Simulation summary

Compound & Case & Functional & Remark & Open-circuit LA velocity along c, v$_L$^D [km/s] \\
\hline
wz-AlN with Zr and compensating vacancies on 6.25% and 2.08% of the cation lattice sites, respectively & (0001) layer biaxially strained by -1%, one Al$_{44}$Zr$_3$N$_{48}$ quasirandom cell, no configurational averaging & r2SCAN+rVV10 & not checked against measurements & 10.39 \\
Li-Y co-doped wurtzite ZnO with 4.17% Li and 4.17% Y on the cation sites & zero stress, one Zn$_{44}$Li$_2$Y$_2$O$_{48}$ special quasirandom structure (SQS) & PBEsol & not checked against measurements & 6.08 \\
Li-Y co-doped wurtzite ZnO with 16.7% Li and 16.7% Y on the cation sites & zero stress, one Zn$_{32}$Li$_8$Y$_8$O$_{48}$ special quasirandom structure (SQS) & PBEsol & not checked against measurements & 5.74 \\
GaN (wurtzite), La content 16.7% of cation sites & (0001) layer biaxially strained by -3%, one Ga$_{40}$La$_8$N$_{48}$ quasirandom cell, no configurational averaging & r²SCAN & not checked against measurements & 7.05 \\
wz-Zn$_{0.67}$Mg$_{0.33}$O with Y and compensating vacancies on 12.5% and 6.25% of the cation lattice sites, respectively & zero stress, one Zn$_{23}$Mg$_{16}$Y$_6$O$_{48}$ special quasirandom structure (SQS) & PBEsol & not checked against measurements & 5.92 \\
boron-doped wurtzite AlN (16.7% of cation sites) with dopants only in alternate basal planes & supercell of Al$_{40}$B$_8$N$_{48}$, σ$_{ij}$ = 0 for all components & HSE06 & - & 11.56 \\
Zn-Nb co-doped wurtzite GaN with 25% Zn and 12.5% Nb on the cation sites & zero stress, one Ga$_{30}$Zn$_{12}$Nb$_6$N$_{48}$ special quasirandom structure (SQS) & LDA & not checked against measurements & 7.14 \\
wurtzite AlN with Nd on 8.33% of the cation sites & stress-free, one quasi-random Al44Nd4N48 cell & r2SCAN+rVV10 & - & 9.76 \\
Al$_{0.75}$Sc$_{0.25}$N (wurtzite), Ga content 8.33% of cation sites & (0001) layer biaxially strained by -2%, one Al$_{32}$Sc$_{12}$Ga$_4$N$_{48}$ quasirandom cell, no configurational averaging & LDA & not checked against measurements & 9.29 \\
Li-Si co-doped wurtzite AlN with 2.08% Li and 4.17% Si on the cation sites & zero stress, one Al$_{45}$Si$_2$LiN$_{48}$ special quasirandom structure (SQS) & LDA & - & 10.89 \\
GaN (wurtzite), B content 4.17% of cation sites & (0001) layer biaxially strained by -2%, one Ga$_{46}$B$_2$N$_{48}$ quasirandom cell, no configurational averaging & r2SCAN+rVV10 & not checked against measurements & 8.54 \\
ZnO (wurtzite), Ca content 8.33% of cation sites & (0001) layer biaxially strained by -1%, one Zn$_{44}$Ca$_4$O$_{48}$ quasirandom cell, no configurational averaging & LDA & not checked against measurements & 6.53 \\